Simulation summary

## Mo3S4Te2 (space group P3m1)
r2SCAN meta-GGA results
calculated band gap: 0.00 eV